Simulation summary

At the r2SCAN+rVV10 level, the (01-12) face of thorium copper arsenide (ThCu2As2) in P-3m1, No. 164 shows a γ_surf of 0.88 J m-2.